At the HSE06 level, a Ru-on-In substitution in fluorite-type In2Au (doped with 25% ruthenium) shows a N(E) within ~0.4 eV of EF of 0.470 states/eV per atom.
At the r2SCAN level, a (10-11) slab of trigonal calcium nitride (P-3m1) (14.8 Å slab) shows a calculated band-gap energy of 1.19 eV. As measured, bulk Ca3N2 (α, anti-bixbyite, Ia-3) has a band gap of 1.55 eV.
At the SOGGA level, a neutral vacant O site (site 3 of 3) in monoclinic Fe2K2Rb4O5 (Cm) (supercell size: 26 atoms, reference: pure elements) (remark: doubtful: it includes the strain energy of another functional's geometry) shows an energy of formation of 4.68 eV.
At the LDA level, a (0 1 0) slab of monoclinic RbBr2Cl (Cm) (7.7 Å slab) shows a calculated band-gap energy of 1.81 eV.
At the WC level, orthorhombic Ga2AgAsSe2 (F222) shows a cell volume per atom of 24.4 Å³ per atom.
At the r2SCAN level, neutral He at an interstitial site in monoclinic Cu3Ni (C2/m) (periodic cell with 32 atoms) shows a largest displacement magnitude among host-lattice atoms of 0.204 Å.
According to rVV10, a (0001) slab of Ni3Sn-type Pt3U (9.9 Å slab) has a work function of 4.73 eV.
According to LDA, a (0 0 1) slab of triclinic Ba2PN3 (P-1) (18.8 Å slab) has a calculated band-gap energy of 1.62 eV.